Q: What does r²SCAN give for Ca2NiAu in Pmmn?
A: The formation enthalpy is -0.44 eV atom⁻¹.

Q: What does r²SCAN+rVV10 give for BiBS3 in R-3?
A: The cell volume per atom is 22.2 Å³/atom.

Task: estimate the r²SCAN+rVV10 result for ScI in P4/nmm.
Answer: net magnetization 0.00 Bohr magnetons per atom

Q: What does SCAN give for Ba2AcSF5 in P4/nmm?
A: The net magnetization is 0.00 Bohr magnetons per atom.